DFT results

We ran GGA-PBEsol on a lone Ru adatom at an A-type step edge on the Ru(0001) surface and found that its first-neighbor distance to Ru at the foot of the step is 2.45 Å, its net Bader charge at the bottom of the step is -0.04 e and its Hirshfeld local magnetic moment magnitude at the bottom of the step is 0.00 μ_B.